With PET-OMat-S (machine-learned potential), we obtain for Co₂Mn₃Te₆ (space group R3̄, no. 148) a volume of 21.7 Å³ per atom.
With PET-OMat-S (machine-learned potential), we obtain for ordered Na₀.₁₂₅Li₀.₈₇₅ (space group Im3̄m, no. 229) a volume of 22.1 Å³ per atom.